{"compound": "Mo(110) surface with a 1/2 ML (2×1) oxygen overlayer in threefold sites", "system": "N atom (bonded to H, C and N; donating an H bond to O) of intact adsorbed 1,2,4-triazole, coverage 0.89 per nm²", "method": "PBEsol ΔSCF on r2SCAN+rVV10 geometries", "remark": "its lab check passed, but had no case like this", "N 1s BE (vs. EF, one-point calibration to experiment) [eV]": 401.12}
{"compound": "Mo(CO)3 adsorbed on Mo/N-terminated β-Mo2N(001)", "method": "r2SCAN+rVV10//rev-vdW-DF2", "remark": "the same calculation in rev-vdW-DF2 missed its lab check; some starts fell apart, so it may be short-lived", "formation energy (reference phases: Mo(s), CH4(g), H2O(g), H2(g)) [eV]": 4.40}
{"compound": "bare Ir(111)", "system": "C atom (in CO; bonded to O, and to Ir of the surface) of reacted COS (split into CO (on Ir) and S (on Ir)), coverage 0.98 per nm²", "method": "r2SCAN ΔSCF on r2SCAN+rVV10 geometries", "remark": "its lab check passed, but had no case like this; other products may be lower", "C 1s BE (vs. EF, one-point calibration to experiment) [eV]": 286.13}
{"compound": "gas-phase dissociative ionization e⁻ + c-C4F7 → C4F6⁺ (SMILES FC1(F)[C]C(F)(F)C1(F)F) (rearranged) + F + 2 e⁻", "system": "parent molecule: heptafluorocyclobutyl radical", "method": "ωB97M-V//ωB97X-D3(BJ)", "remark": "not checked against measurements", "thermochemical threshold Eth(0 K) [eV]": 12.17}
{"compound": "one magnesium atom on an unsupported 1T-SnS2 monolayer with two sulfur vacancies, one on each side, at the closest possible distance", "method": "r2SCAN+rVV10", "remark": "not checked against measurements; may not be converged; a trap on the path costs more to leave", "through-sheet diffusion barrier from where the atom lands [eV]": 1.41}
{"compound": "tungstenite (S2W)", "space_group": "P63/mmc, No. 194", "system": "Fe_W", "method": "hybrid DFT (HSE06)", "remark": "less sure for a partly filled d or f shell; a charge may not be stable; this method missed its lab check", "transition level ε(-2/-4) measured from the VBM [eV]": 1.49, "transition level ε(-2/-4) measured down from the CBM [eV]": 0.10}
{"compound": "a-InGaZnO (In:Ga:Zn = 10:1:1)", "system": "O atom (bonded to 4 In; 3.00 Å from the defect) at an O vacancy holding one H (charge +1; as H on metal; the missing O was bonded to 4 In; nearest metals In at 2.1 Å, In at 2.2 Å, In at 2.3 Å, In at 2.6 Å and In at 3.5 Å)", "method": "DFT (r2SCAN)", "remark": "such values missed their lab check; a learned potential made the glass", "¹⁷O C_Q [MHz]": 1.53, "asymmetry ηQ of the quadrupole coupling tensor": 0.82}
{"compound": "amorphous Al2O3 surface bearing 7.2 OH groups per nm²", "system": "reaction O-[C4H12NSi]* + Hf(NMe2)4 → O-Hf(NMe2)3* + [C4H12NSi]NMe2 (Hf(NMe2)4 = tetrakis(dimethylamido)hafnium) at a full inhibitor layer of bis(dimethylamino)dimethylsilane (bound by SiMe2(NMe2)2 + H* → SiC4H12N* + C2H7N; 1.8 per nm²), less one molecule per cell,, 1.11 nm² cell", "method": "r2SCAN+rVV10", "remark": "not checked against measurements; from a constrained structure, not a true saddle; one patch of a glass that a learned potential made; the slab has a lower form", "ETS − E(separated reactants) [eV]": 0.04}
{"compound": "bare NiAl(110) surface", "system": "S atom (bonded to H and C, and to Ni of the surface) of intact adsorbed EtSH, coverage 1.08 per nm²", "method": "PBEsol ΔSCF on r2SCAN+rVV10 geometries", "remark": "not checked against measurements", "core-level S 2p3/2 binding-energy shift (relative to S bonded to H and C in gaseous EtSH, after adding the adsorbate-free surface's work function) [eV]": -0.74}
{"compound": "bare TiN(100) surface", "system": "reaction phenol → C6H5O* + H* (by C-H scission, on the surface's metal atoms), 1.16 nm² cell, gas at 10 Pa", "method": "transition-state theory on r2SCAN+rVV10", "remark": "this method missed its lab check on sticking probabilities; assumes that the H is carried off; with estimated vibrations", "lg(r_net / s⁻¹) per site, competing pathways excluded, T = 150 °C": -4.1, "lg(r_net / s⁻¹) per site, competing pathways excluded, T = 250 °C": -3.4, "lg(r_net / s⁻¹) per site, competing pathways excluded, T = 350 °C": -2.9, "lg(r_net / s⁻¹) per site, competing pathways excluded, T = 450 °C": -2.6}
{"compound": "Ce-doped o-HfO2 (Pca2₁) at 12.5% of the cation sites, with the dopants layered in successive adjacent cation planes perpendicular to a", "system": "stress-free, Hf28Ce4O64 cell, uniform polarization reversal with oxygen crossing the cation planes, through Pbcm", "method": "DFT (PBEsol)", "remark": "not checked against measurements", "activation barrier for ferroelectric switching [meV per formula unit]": 160.7, "energy of the switched state relative to the initial state, with the dopant sites unchanged [meV per formula unit]": 0.0, "spontaneous polarization Ps (half the switched charge along c) [μC/cm²]": 69.2}
{"compound": "gaseous IrF3Cl", "system": "name: chlorotrifluoroiridium", "method": "ωB97M-V//ωB97X-D3(BJ)", "remark": "a ground state's spin is unsure", "cation energy change on optimisation from the neutral molecule's geometry [eV]": -0.41}
{"compound": "gas-phase reaction Mo((CH3)3CN)2Cl2 → Mo((CH3)3CN)2Cl + Cl", "method": "a collision-limit estimate on CCSD(T)//PBE0-D3(BJ) with Lindemann falloff", "remark": "not checked against measurements", "upper bound on the rate constant as log10(k/s⁻¹), 300 °C, 100 Pa N2": -18.9}
{"compound": "densified non-crystalline SiO2", "system": "one CO2 molecule, at one cell's lowest site, centred 2.53 Å from the nearest atom of the undisturbed glass, closest contact C to O 2.66 Å, at rest", "method": "r2SCAN+rVV10", "remark": "the glass is a bond-switching model", "7th highest harmonic frequency from the guest-only partial Hessian [1/cm]": 150, "8th highest harmonic frequency from the guest-only partial Hessian [1/cm]": 130, "9th highest harmonic frequency from the guest-only partial Hessian [1/cm]": 60}
{"compound": "a-Si2N2O with mixed termination (1.7 NH2 + 3.4 OH + 3.4 NH per nm²)", "system": "reaction O-H* + PH3 → O-PH2* + H2, 1.18 nm² cell", "method": "optB88-vdW//r2SCAN+rVV10", "remark": "not checked against measurements; its edge-sharing tetrahedra may be unusually reactive; one patch of a glass that a learned potential made; the slab has a lower form", "reaction energy including product desorption, relative to the separated reactants [eV]": 0.02}
{"compound": "the gas-phase addition MoO2Br2 + SiH4 → MoH(O)(SiH3O)Br2", "method": "PBE0-D3(BJ)//ωB97X-D3(BJ)", "remark": "not checked against measurements", "reaction enthalpy ΔHr (298 K) [kJ/mol]": -45.6}
{"compound": "*CH2C + *O → *CHC + *OH on Ni(111)", "method": "RPBE//rev-vdW-DF2", "remark": "not checked against measurements", "ΔE_rxn (species adsorbed separately) [eV]": 0.34}
{"compound": "Si dangling bond backed by two Si and one Ge near the interface of the HfO2/SiO2 stack on Si0.75Ge0.25(001) strained to Si", "system": "0.4 Å into the Si0.75Ge0.25 from interface 1, the upper (001) face of Si0.75Ge0.25 against SiO2, total charge 0, reaction: among the atoms of Si• + HF, a step that breaks Ge-Si, Hf-F and O-H and forms Si-F and Si-H", "method": "HISS", "remark": "one path at one site in one model; a more direct path may be much lower; not checked against measurements", "apparent activation energy relative to the separated neutral dangling bond and gas-phase HF [eV]": 1.34}
{"compound": "a-InGaZnO (In:Ga:Zn = 1:3:2)", "system": "O atom (neighbours Ga at 1.87 Å (which has 4 O), Ga at 1.89 Å (6 O), In at 2.11 Å (5 O); 2.99 Å from the defect) at an O vacancy holding one H (charge -1; as H on metal; the missing O was bonded to 2 Ga and 1 Zn; nearest metals Zn at 1.9 Å, Ga at 2.0 Å, Ga at 2.7 Å, Ga at 3.2 Å and In at 3.4 Å)", "method": "LAK ΔSCF on r2SCAN geometries", "remark": "not checked against measurements; a learned potential made the glass; metals trap two of the electrons, and in HSE06 such forms are almost never as stable as charge +1; without the cell's charged background, about 0.2 eV higher per unit of positive charge", "O 1s core-level shift (CLS) from the mean O binding energy in the pristine film [eV]": -0.14}
{"compound": "a-InGaZnO4", "system": "O atom (bonded to 2 In and 2 Zn; 3.95 Å from the defect) at interstitial H (charge -1; as a hydroxyl; nearest metals Zn at 2.3 Å, Ga at 2.3 Å, In at 2.6 Å, Ga at 2.7 Å and Ga at 3.2 Å)", "method": "DFT (r2SCAN)", "remark": "such values missed their lab check; a learned potential made the glass; it may ionize in a larger cell; metals trap two of the electrons, and in HSE06 such forms are almost never as stable as charge +1; includes a lasting rearrangement of the glass; the sign means little, as η is near 1", "¹⁷O C_Q [MHz]": -1.98, "asymmetry ηQ of the quadrupole coupling tensor": 0.96}
{"compound": "gaseous TaI", "system": "name: tantalum monoiodide", "method": "PBE0-D3(BJ)//ωB97X-D3(BJ)", "remark": "not checked against measurements; includes a large, rough spin-orbit shift; an electronic state is unsure; probably a little low, as the bonds to iodine come out too short", "first VDE of the corresponding monoanion [eV]": 1.62}
{"compound": "V_O defect in the interface region of a-Al2O3 on a-SiO2", "system": "5.9 Å into the amorphous SiO2 from interface 2, at a site bonded to 2 Si, Fermi level at the VBM of amorphous Al2O3, against O2 molecules", "method": "hybrid DFT (HSE06)", "remark": "one site in one model; not checked against measurements", "formation energy, charge state 0 [eV]": 5.19}
{"compound": "4H-CSi", "system": "Ca_Si, on the quasi-cubic site of Si, net spin 1 μB at charge +1 and 2 μB at charge 0", "method": "HISS", "remark": "the spin is unsure; may be a broken-symmetry spin state; such values missed their lab check", "vertical emission energy for recombination of a conduction band electron with the defect in charge state +1 [eV]": 2.32, "vertical optical transition energy for electron ionization at q = 0 [eV]": 3.28, "vertical optical emission energy, defect to valence band, charge 0 before capture [eV]": 0.40, "vertical optical transition energy for hole ionization at q = +1 [eV]": 1.36}
{"compound": "surface dissociation step CH2CH* + * → CH2C* + H* on Co/Si-terminated CoSi2(110)", "method": "harmonic transition-state theory on rev-vdW-DF2", "remark": "this method missed its lab check on barriers", "log10 of the forward rate coefficient in s⁻¹ at 200 °C": 1.6, "log10 of the forward rate coefficient in s⁻¹ at 300 °C": 3.8, "log10 of the forward rate coefficient in s⁻¹ at 400 °C": 5.4, "log10 of the site-normalized backward rate constant in s⁻¹ at unit coverages, 300 °C": 9.2}